Computed values

With r²SCAN, we obtain for a (110)-oriented surface of Ta5Nb4Pt (space group P4/mmm) (9.3 Å film) a density of states within about 0.2 eV of the Fermi energy of 0.982 states/eV per atom. With optB86b-vdW, we obtain for a neutral Al vacancy defect (site 4 of 7) in Al7P4As3 (space group Cm) (42-atom cell) (remark: doubtful: the moment doesn't fit the electron count, so bands are partly filled on this k-mesh) a theoretical largest spacing between adjacent energy levels near the Fermi level of 1.100 eV and a theoretical energy gap between occupied and unoccupied states of 0.000 eV. Calculations on a sheet of SrBiSe2F (space group P4/nmm) (2 layers) with HSE06+D3 yield a mean nearest-neighbour (NN) spacing of 2.633 angstrom, a separation of the outermost nuclei along the surface normal of 26.36 angstrom and a mean interlayer spacing ⟨d⟩ of 14.69 angstrom. Calculations on Al substituting for Cd (site 1 of 3) in MgCd3Hg3S7 (space group P1) (1 in 6) with r²SCAN yield a substitution energy of -0.5 eV. Calculations on a sheet of Cu2CrSe4 (space group P-42m) (2 layers) with r²SCAN-L yield a theoretical direct band gap of 0.403 eV. Calculations on K8Y4Sb4Se15I (space group Cm) with mBEEF yield a theoretical largest spacing between adjacent energy levels near the Fermi level of 1.682 eV and a theoretical energy gap between occupied and unoccupied states of 0.000 eV. With vdW-DF-cx, we obtain for Ti4Ru5Sn (space group P4/mmm) (remark: doubtful: it includes the strain energy of another functional's geometry) a formation energy from the elements of -0.6 eV atom⁻¹. With GGA-PBEsol, we obtain for CaPd4Bi2 (space group P42/mnm) (remark: without LO-TO splitting) a highest Γ-point phonon frequency of 185 cm-1. With r²SCAN+rVV10, we obtain for a sheet of CrI3 (space group R-3) (1 layer) an electron affinity of 4.6 eV. With r²SCAN, we obtain for a (100)-oriented surface of Rb5Au3O2 (space group Pbam) (14.6 Å film) an ionization potential (IP) of 2.7 eV. Calculations on Mg5In2Sn2 (space group C2/m) with PET-MAD-S 1.6 (machine-learned potential) yield a formation energy from the elements of -0.1 eV atom⁻¹. Calculations on Ga2AlNAs2 (space group Cm) with mBEEF (remark: doubtful: it includes the strain energy of another functional's geometry) yield a formation energy from the elements of -0.4 eV atom⁻¹. Calculations on a neutral Ti vacancy defect in TiRhAl5 (space group P4/mmm) (28-atom cell) with mBEEF yield a density of states within about 0.4 eV of the Fermi energy of 0.340 states/eV per atom. Calculations on Ca substituting for Nb in ferroelectric LiNbO3 (space group R3c) (1 in 8) with HSE (remark: doubtful: it includes the strain energy of another functional's geometry) yield a substitution energy of 8.0 eV. Calculations on the (110) surface of NbW2Mo (space group F-43m) (4.5 Å film) with GGA-PBEsol yield a work function of 4.5 eV. With HSE, we obtain for substitutional Na on the Ca site in CaYCuSTe2 (space group Cmcm) (1 in 6) a theoretical largest spacing between adjacent energy levels near the Fermi level of 1.121 eV and a theoretical energy gap between occupied and unoccupied states of 0.000 eV. Calculations on the (100) surface of YZnSn2 (space group P4/nmm) (8.6 Å film) with r²SCAN yield a mean nearest-neighbour (NN) spacing of 2.843 angstrom, a slab thickness d between the centres of the outermost atoms of 6.879 angstrom and a separation of the closest pair of atoms of 2.633 angstrom. Calculations on a (110)-oriented surface of TaRhCoZn (space group F-43m) (8.5 Å film) with r²SCAN (remark: doubtful: it includes the strain energy of another functional's geometry) yield a surface energy per unit area of 2.3 J m⁻². Calculations on Cd4ZnHg3Se4Te4 (space group Cm) with r²SCAN yield a theoretical bandgap energy of 0.0 eV. With HSE, we obtain for a (11-20)-oriented surface of Pt2PdNi3 (space group P3m1) (6.7 Å film) (remark: doubtful) a work function of 4.5 eV. Calculations on LiBaBiI6 (space group P312) with r²SCAN yield a Voigt–Reuss–Hill shear modulus of 6.36 GPa, a polycrystalline Young's modulus (Hill) of 16.97 GPa, a second-order elastic constant C11 of 27.60 GPa, a second-order elastic constant C12 of 14.07 GPa, a second-order elastic constant C13 of 13.02 GPa and a second-order elastic constant C33 of 21.14 GPa. Calculations on Hf2ZrCoCu2Al3 (space group Amm2) with PET-OMat-S (machine-learned potential) yield a Voigt–Reuss–Hill shear modulus of 59.98 GPa, a polycrystalline Young's modulus (Hill) of 155.3 GPa, a Poisson's ratio from the Hill-averaged bulk and shear moduli of 0.295, a speed of sound (longitudinal, polycrystalline) of 5.018 km s⁻¹, an isotropic aggregate VS of 2.707 km s⁻¹ and a θD from elastic constants of 356.1 K. With r²SCAN+rVV10, we obtain for substitutional Ta on the W site in hP12-WB2 (space group P63/mmc) (1 in 16) a density of states within about 0.4 eV of the Fermi energy of 0.249 states/eV per atom. With mBEEF, we obtain for substitutional vanadium on the Mo site in 2H-MoSe2 (25% V) a theoretical energy gap between occupied and unoccupied states of 0.111 eV.